Simulation summary

According to LAK, SrNiGe2 in Cmcm (r2SCAN structure, axes c < a < b) has a specific Sharvin conductance, (111) plane of 0.589 ×10¹⁵ S/m².
At the r2SCAN level, YNiGe2 in Cmcm (r2SCAN structure, axes a < c < b) shows a specific Sharvin conductance, (001) plane of 0.569 ×10¹⁵ S/m², a specific Sharvin conductance, (100) plane of 0.546 ×10¹⁵ S/m², a specific Sharvin conductance, (010) plane of 0.377 ×10¹⁵ S/m², a specific Sharvin conductance, (110) plane of 0.542 ×10¹⁵ S/m², a specific Sharvin conductance, (101) plane of 0.548 ×10¹⁵ S/m² and a specific Sharvin conductance, (011) plane of 0.563 ×10¹⁵ S/m².
According to PBEsol, Cu2LiP2 in I4/mmm (r2SCAN structure) has a specific Sharvin conductance, (001) plane of 0.435 ×10¹⁵ S/m², a specific Sharvin conductance, (100) plane of 0.411 ×10¹⁵ S/m², a specific Sharvin conductance, (110) plane of 0.449 ×10¹⁵ S/m², a specific Sharvin conductance, (101) plane of 0.428 ×10¹⁵ S/m² and a specific Sharvin conductance, (111) plane of 0.442 ×10¹⁵ S/m².
According to LAK, Pt2Mo in Immm (r2SCAN structure, axes a < b < c) (remark: the lattice has imaginary phonons at 295 K in one or more functionals) has a specific Sharvin conductance, (001) plane of 0.603 ×10¹⁵ S/m², a specific Sharvin conductance, (100) plane of 1.22 ×10¹⁵ S/m², a specific Sharvin conductance, (010) plane of 0.751 ×10¹⁵ S/m², a specific Sharvin conductance, (110) plane of 1.08 ×10¹⁵ S/m², a specific Sharvin conductance, (101) plane of 1.18 ×10¹⁵ S/m² and a specific Sharvin conductance, (011) plane of 0.721 ×10¹⁵ S/m².
At the PBEsol level, ZnPdSc in Cmcm (r2SCAN structure, axes a < c < b) shows a specific Sharvin conductance, (001) plane of 0.595 ×10¹⁵ S/m², a specific Sharvin conductance, (100) plane of 0.674 ×10¹⁵ S/m², a specific Sharvin conductance, (010) plane of 0.553 ×10¹⁵ S/m², a specific Sharvin conductance, (110) plane of 0.666 ×10¹⁵ S/m², a specific Sharvin conductance, (101) plane of 0.615 ×10¹⁵ S/m² and a specific Sharvin conductance, (011) plane of 0.565 ×10¹⁵ S/m².
According to r2SCAN, PdBaGe3 in I4mm (r2SCAN structure) has a specific Sharvin conductance, (001) plane of 0.360 ×10¹⁵ S/m², a specific Sharvin conductance, (100) plane of 0.497 ×10¹⁵ S/m², a specific Sharvin conductance, (110) plane of 0.495 ×10¹⁵ S/m², a specific Sharvin conductance, (101) plane of 0.485 ×10¹⁵ S/m² and a specific Sharvin conductance, (111) plane of 0.488 ×10¹⁵ S/m².
According to r2SCAN + SOC, ReNbSi in P-62m (r2SCAN structure) has a specific Sharvin conductance, (0001) plane of 0.543 ×10¹⁵ S/m², a specific Sharvin conductance, (10-10) plane of 0.298 ×10¹⁵ S/m², a specific Sharvin conductance, (11-20) plane of 0.299 ×10¹⁵ S/m² and a specific Sharvin conductance, (10-11) plane of 0.498 ×10¹⁵ S/m².
At the r2SCAN level, B33 PtZr (r2SCAN structure, axes a < c < b) (remark: the lattice has imaginary phonons at 295 K in one or more functionals) shows a specific Sharvin conductance, (111) plane of 0.470 ×10¹⁵ S/m².
At the HSE06 level, MgCd in Pmma (r2SCAN structure, axes b < a < c) shows a specific Sharvin conductance, (001) plane of 0.516 ×10¹⁵ S/m², a specific Sharvin conductance, (100) plane of 0.554 ×10¹⁵ S/m², a specific Sharvin conductance, (010) plane of 0.621 ×10¹⁵ S/m², a specific Sharvin conductance, (110) plane of 0.618 ×10¹⁵ S/m², a specific Sharvin conductance, (101) plane of 0.541 ×10¹⁵ S/m² and a specific Sharvin conductance, (011) plane of 0.585 ×10¹⁵ S/m².
According to PBEsol, palladium(II) selenide in P42/m (r2SCAN structure) (remark: its Fermi surface is small, so slight doping could change this greatly; it has a gap, or nearly one, in some functional, so may be no metal) has a specific Sharvin conductance, (001) plane of 0.0308 ×10¹⁵ S/m², a specific Sharvin conductance, (100) plane of 0.0284 ×10¹⁵ S/m², a specific Sharvin conductance, (110) plane of 0.0287 ×10¹⁵ S/m², a specific Sharvin conductance, (101) plane of 0.0287 ×10¹⁵ S/m² and a specific Sharvin conductance, (111) plane of 0.0285 ×10¹⁵ S/m².
At the TASK level, TaB in Cmcm (remark: not checked against measurements) shows a specific Sharvin conductance, (001) plane of 0.554 ×10¹⁵ S/m², a specific Sharvin conductance, (100) plane of 0.439 ×10¹⁵ S/m², a specific Sharvin conductance, (010) plane of 0.548 ×10¹⁵ S/m², a specific Sharvin conductance, (110) plane of 0.456 ×10¹⁵ S/m², a specific Sharvin conductance, (101) plane of 0.483 ×10¹⁵ S/m² and a specific Sharvin conductance, (011) plane of 0.556 ×10¹⁵ S/m².
At the HSE06 level, Sn2Al2Ba3 in Immm (r2SCAN structure, axes a < b < c) shows a specific Sharvin conductance, (001) plane of 0.0446 ×10¹⁵ S/m², a specific Sharvin conductance, (100) plane of 0.187 ×10¹⁵ S/m², a specific Sharvin conductance, (010) plane of 0.149 ×10¹⁵ S/m², a specific Sharvin conductance, (110) plane of 0.181 ×10¹⁵ S/m², a specific Sharvin conductance, (101) plane of 0.183 ×10¹⁵ S/m² and a specific Sharvin conductance, (011) plane of 0.145 ×10¹⁵ S/m².
At the r2SCAN + SOC level, GaZr2 in I4/mcm (r2SCAN structure) shows a specific Sharvin conductance, (001) plane of 0.668 ×10¹⁵ S/m², a specific Sharvin conductance, (100) plane of 0.519 ×10¹⁵ S/m², a specific Sharvin conductance, (110) plane of 0.511 ×10¹⁵ S/m², a specific Sharvin conductance, (101) plane of 0.678 ×10¹⁵ S/m² and a specific Sharvin conductance, (111) plane of 0.644 ×10¹⁵ S/m².
According to r2SCAN, Lu5Si3C in P63/mcm (r2SCAN structure) has a specific Sharvin conductance, (0001) plane of 0.407 ×10¹⁵ S/m², a specific Sharvin conductance, (10-10) plane of 0.192 ×10¹⁵ S/m², a specific Sharvin conductance, (11-20) plane of 0.192 ×10¹⁵ S/m² and a specific Sharvin conductance, (10-11) plane of 0.341 ×10¹⁵ S/m².
At the r2SCAN + SOC level, Cu2SrAs2 in I4/mmm (r2SCAN structure) shows a specific Sharvin conductance, (001) plane of 0.337 ×10¹⁵ S/m², a specific Sharvin conductance, (100) plane of 0.412 ×10¹⁵ S/m², a specific Sharvin conductance, (110) plane of 0.409 ×10¹⁵ S/m², a specific Sharvin conductance, (101) plane of 0.399 ×10¹⁵ S/m² and a specific Sharvin conductance, (111) plane of 0.407 ×10¹⁵ S/m².
At the r2SCAN level, CrB-type AlHf (remark: not checked against measurements) shows a specific Sharvin conductance, (111) plane of 0.730 ×10¹⁵ S/m² and an orientation-averaged ballistic conductance per unit area of 0.595 ×10¹⁵ S/m².
At the PBEsol level, orthorhombic Cu2GeSe3 in Imm2 (r2SCAN structure, axes a < c < b) (remark: it has a gap, or nearly one, in some functional, so may be no metal) shows a specific Sharvin conductance, (001) plane of 0.0700 ×10¹⁵ S/m², a specific Sharvin conductance, (100) plane of 0.101 ×10¹⁵ S/m², a specific Sharvin conductance, (010) plane of 0.0442 ×10¹⁵ S/m², a specific Sharvin conductance, (110) plane of 0.0975 ×10¹⁵ S/m², a specific Sharvin conductance, (101) plane of 0.0948 ×10¹⁵ S/m² and a specific Sharvin conductance, (011) plane of 0.0665 ×10¹⁵ S/m².
At the r2SCAN + SOC level, Sn2Ag2Ba in I4/mmm (r2SCAN structure) shows a specific Sharvin conductance, (001) plane of 0.498 ×10¹⁵ S/m², a specific Sharvin conductance, (100) plane of 0.412 ×10¹⁵ S/m², a specific Sharvin conductance, (110) plane of 0.404 ×10¹⁵ S/m², a specific Sharvin conductance, (101) plane of 0.429 ×10¹⁵ S/m² and a specific Sharvin conductance, (111) plane of 0.414 ×10¹⁵ S/m².
According to r2SCAN, α-ThSi2-type lanthanum digermanide (r2SCAN structure) has a specific Sharvin conductance, (001) plane of 0.414 ×10¹⁵ S/m², a specific Sharvin conductance, (100) plane of 0.348 ×10¹⁵ S/m², a specific Sharvin conductance, (110) plane of 0.377 ×10¹⁵ S/m², a specific Sharvin conductance, (101) plane of 0.361 ×10¹⁵ S/m² and a specific Sharvin conductance, (111) plane of 0.383 ×10¹⁵ S/m².
At the HSE06 level, ZrPtGa in P-62m (r2SCAN structure) shows a specific Sharvin conductance, (0001) plane of 0.528 ×10¹⁵ S/m², a specific Sharvin conductance, (10-10) plane of 0.0576 ×10¹⁵ S/m², a specific Sharvin conductance, (11-20) plane of 0.0573 ×10¹⁵ S/m² and a specific Sharvin conductance, (10-11) plane of 0.456 ×10¹⁵ S/m².
According to r2SCAN + SOC, ScRuSi in Pnma (r2SCAN structure, axes b < a < c) has a specific Sharvin conductance, (001) plane of 0.514 ×10¹⁵ S/m², a specific Sharvin conductance, (100) plane of 0.371 ×10¹⁵ S/m², a specific Sharvin conductance, (010) plane of 0.657 ×10¹⁵ S/m², a specific Sharvin conductance, (110) plane of 0.590 ×10¹⁵ S/m², a specific Sharvin conductance, (101) plane of 0.465 ×10¹⁵ S/m² and a specific Sharvin conductance, (011) plane of 0.642 ×10¹⁵ S/m².
According to r2SCAN + SOC, Rb3Au7 in Cmmm (r2SCAN structure, axes a < c < b) has a specific Sharvin conductance, (001) plane of 0.283 ×10¹⁵ S/m², a specific Sharvin conductance, (100) plane of 0.121 ×10¹⁵ S/m², a specific Sharvin conductance, (010) plane of 0.156 ×10¹⁵ S/m², a specific Sharvin conductance, (110) plane of 0.136 ×10¹⁵ S/m², a specific Sharvin conductance, (101) plane of 0.211 ×10¹⁵ S/m² and a specific Sharvin conductance, (011) plane of 0.256 ×10¹⁵ S/m².
According to HSE06, Cr2B in I4/mcm (r2SCAN structure) (remark: the lattice has imaginary phonons at 295 K in one or more functionals) has a specific Sharvin conductance, (001) plane of 0.965 ×10¹⁵ S/m², a specific Sharvin conductance, (100) plane of 0.481 ×10¹⁵ S/m², a specific Sharvin conductance, (110) plane of 0.481 ×10¹⁵ S/m², a specific Sharvin conductance, (101) plane of 0.785 ×10¹⁵ S/m² and a specific Sharvin conductance, (111) plane of 0.695 ×10¹⁵ S/m².
According to PBEsol, MgLaSi2 in I41/amd (r2SCAN structure) has a specific Sharvin conductance, (001) plane of 0.141 ×10¹⁵ S/m², a specific Sharvin conductance, (100) plane of 0.252 ×10¹⁵ S/m², a specific Sharvin conductance, (110) plane of 0.250 ×10¹⁵ S/m², a specific Sharvin conductance, (101) plane of 0.253 ×10¹⁵ S/m² and a specific Sharvin conductance, (111) plane of 0.250 ×10¹⁵ S/m².